Computed values

Be4KLi2NaSb4 (space group #12); DFT-PBEsol; aggregate shear-wave velocity V_S: 2.431 km s⁻¹; Θ_D (elastic): 293.4 K
Al3GaIn2P6 (space group #156); DFT-PBEsol; aggregate shear-wave velocity V_S: 3.352 km s⁻¹; Θ_D (elastic): 397.1 K
InS4Sb (space group #12); DFT-r2SCAN; aggregate shear-wave velocity V_S: 1.966 km s⁻¹; Θ_D (elastic): 224.2 K
GeO8SiZr2 (space group #119); DFT-r2SCAN; aggregate shear-wave velocity V_S: 4.430 km s⁻¹; Θ_D (elastic): 655.1 K
Hf2P6Y3Zr (space group #12); PET-MAD-S 1.6 (machine-learned potential); aggregate shear-wave velocity V_S: 3.234 km s⁻¹; Θ_D (elastic): 392.1 K
HfPdSi (space group #189); DFT-PBEsol; aggregate shear-wave velocity V_S: 2.791 km s⁻¹; Θ_D (elastic): 369.8 K
CdHgSe2Te2Zn2 (space group #8); Stillinger-Weber (force field); aggregate shear-wave velocity V_S: 1.912 km s⁻¹; Θ_D (elastic): 209.4 K
As3Ba2In2PSr (space group #8); DFT-PBEsol; aggregate shear-wave velocity V_S: 1.953 km s⁻¹; Θ_D (elastic): 212.0 K
BaMgOS (space group #63); DFT-r2SCAN; aggregate shear-wave velocity V_S: 2.953 km s⁻¹; Θ_D (elastic): 356.6 K
Ag3ScY (space group #63); PET-MAD-S 1.6 (machine-learned potential); aggregate shear-wave velocity V_S: 1.879 km s⁻¹; Θ_D (elastic): 228.3 K
GeHfN2O (space group #8); DFT-PBEsol; aggregate shear-wave velocity V_S: 1.894 km s⁻¹; Θ_D (elastic): 246.7 K
AsMgSbSr2 (space group #36); PET-OMat-S (machine-learned potential); aggregate shear-wave velocity V_S: 2.334 km s⁻¹; Θ_D (elastic): 242.7 K
RbCd2BO3BrCl (space group R3); AM05; aggregate shear-wave velocity V_S: 1.617 km s⁻¹; Θ_D (elastic): 180.5 K
Cu4K4SSe3 (space group #44); DFT-PBEsol; aggregate shear-wave velocity V_S: 2.505 km s⁻¹; Θ_D (elastic): 291.2 K
Cu4Zn2SiGeS8 (space group Pm); DFT-PBEsol; aggregate shear-wave velocity V_S: 2.927 km s⁻¹; Θ_D (elastic): 373.2 K
CdMg2S3SeZn (space group #8); PET-OMAD-S (machine-learned potential); aggregate shear-wave velocity V_S: 2.279 km s⁻¹; Θ_D (elastic): 268.5 K